Simulation summary

NbVB8 (C2/m), at 12 GPa / CHGNet 0.3.0 (machine-learned potential) / V/N 8 Å^3/atom
Ga₂Te₃ (R-3m) / AM05+SOC / computed band-gap energy 0.0 eV [experimental value: Ga2Te3 (sphalerite, F-43m): band gap 1.35 eV (298 K)]
GaNiHf₂ (P4/mmm) / PBEsol+SOC / computed band-gap energy 0.0 eV
NiRb₂Br₅ (I4mm) / GGA-PBEsol / density ρ 4.011 g/cm³ / mean nearest-neighbour distance 2.654 Å / lattice constant a 7.429 Å / length of lattice vector c 9.439 Å / average distance from the Rb site to its 10 nearest neighbors 3.581 Å
LaGe₂NbO₈ (I-4) / PET-MAD-S 1.6+D3(BJ) (machine-learned potential) / V/N 11 Å^3/atom
Ga₂ZnSe₄ (P-42m) / GGA-PBEsol / formation energy from the elements -0.6 eV per atom
Cu₄V (C2/m) / LDA (remark: not the ground state; doubtful: it includes the strain energy of another functional's geometry) / formation energy from the elements 0.2 eV per atom
Al₂InPAs₂ (I-4m2) / MGGAC / computed band-gap energy 2.1 eV
Mo₁₀TiTa (P-1) / rev-vdW-DF2 (remark: doubtful: it includes the strain energy of another functional's geometry) / formation energy from the elements -0.1 eV per atom
Ni₃CoRh₂Ti₂ (Fmmm) / GGA-PBEsol / computed band-gap energy 0.0 eV
PtSnSe₄ (Imma) / GGA-PBEsol / lowest optical phonon frequency at Γ (imaginary shown as negative) 53.59 1/cm / direction-averaged lattice contribution to the thermal conductivity at 300 K 7.909 W m-1 K-1 / Tr(κ_L)/3 at 300 K with zero isotopic mass variance 8.095 W m-1 K-1
NiB (Cmcm) / GGA-PBEsol (remark: without LO-TO splitting) / ω_max(Γ) 789 1/cm